DFT results

| Crystal | Case | Functional | min. La–water bond length [Å] | Longest La–OH2 bond length [Å] |
|---|---|---|---|---|
| aqueous [La(H2O)9]³⁺ ion | tricapped trigonal prismatic, singlet | B3LYP-D4/C-PCM with no outer waters | 2.641 | 2.664 |